Computed values

m-hafnium oxide, interstitial gold, total spin moment of 1 μB in the 0 charge state and 0 μB in the -1 charge state by HISS (remark: one charge is never the lowest (negative U); one vibration describes it poorly; such values missed their lab check) → Huang–Rhys factor in charge state 0, starting from the geometry of charge state -1 69, effective phonon energy ħΩ in charge state 0, along the 0/-1 configuration coordinate 22 meV, Huang–Rhys factor in charge state -1, starting from the geometry of charge state 0 52, effective phonon energy ħΩ in charge state -1, along the 0/-1 configuration coordinate 21 meV, free-to-bound emission linewidth at 0 K (electron capture in charge state 0) 0.39 eV
alpha-quartz silica, phosphorus at the oxygen position, spin-polarized, total moment 1 μB at charge state +4 and 0 μB at charge state +3, not the lowest-energy structure but a metastable one at charge state +4 by HISS (remark: it has rearranged away from the named sites; one charge is never the lowest (negative U); an unsure charge correction; one vibration describes it poorly; such values missed their lab check) → Huang–Rhys factor in charge state +4, starting from the geometry of charge state +3 50, effective phonon energy ħΩ in charge state +4, along the +4/+3 configuration coordinate 44 meV, Huang–Rhys factor in charge state +3, starting from the geometry of charge state +4 78, effective phonon energy ħΩ in charge state +3, along the +4/+3 configuration coordinate 33 meV, free-to-bound emission linewidth at 0 K (electron capture in charge state +4) 0.48 eV
beta-silicon nitride [No. 176], palladium at the silicon position, total spin moment of 2 μB in the -2 charge state and 1 μB in the -3 charge state by DFT-r2SCAN (remark: one vibration describes it poorly; such values missed their lab check) → Huang–Rhys factor in charge state -2, starting from the geometry of charge state -3 59, effective phonon energy ħΩ in charge state -2, along the -2/-3 configuration coordinate 24 meV, Huang–Rhys factor in charge state -3, starting from the geometry of charge state -2 25, effective phonon energy ħΩ in charge state -3, along the -2/-3 configuration coordinate 30 meV, free-to-bound emission linewidth at 0 K (electron capture in charge state -2) 0.40 eV, luminescence band width at 0 K for capture of a hole by the defect with charge -3 0.47 eV
alpha-alumina, osmium at the aluminum position, total spin moment of 1 μB in the -2 charge state and 0 μB in the -3 charge state by DFT-HSE06 (remark: one charge is never the lowest (negative U); one vibration describes it poorly; such values missed their lab check) → Huang–Rhys factor in charge state -2, starting from the geometry of charge state -3 64, effective phonon energy ħΩ in charge state -2, along the -2/-3 configuration coordinate 38 meV, effective phonon energy ħΩ in charge state -3, along the -2/-3 configuration coordinate 47 meV
m-zirconia, zirconium vacancy, total spin moment of 0 μB in the 0 charge state and 1 μB in the -1 charge state by DFT-HSE06 (remark: a lower electronic state was found; one vibration describes it poorly; from an extrapolated curve; such values missed their lab check) → Huang–Rhys factor in charge state -1, starting from the geometry of charge state 0 130
IGZO [No. 10], oxygen vacancy, ordered cation arrangement, at the O site with 3 In and 1 Zn nearest neighbours, mean distance 2.12 Å, net magnetization 1 μB in charge state +1 and 0 μB in charge state 0, metastable structure in charge state 0 by DFT-HSE06 (remark: one charge is never the lowest (negative U); one vibration describes it poorly; such values missed their lab check) → Huang–Rhys factor in charge state +1, starting from the geometry of charge state 0 55, effective phonon energy ħΩ in charge state +1, along the +1/0 configuration coordinate 18 meV, Huang–Rhys factor in charge state 0, starting from the geometry of charge state +1 38, effective phonon energy ħΩ in charge state 0, along the +1/0 configuration coordinate 18 meV, luminescence band width at 0 K for capture of a hole by the defect with charge 0 0.42 eV